Simulation summary

| crystal | space group | functional | theoretical smallest valence-to-conduction band gap at the same k-point [eV] |
|---|---|---|---|
| As<sub>2</sub>Cd<sub>2</sub>Sr | P-3m1 | HSE06@PBE | 0.914 |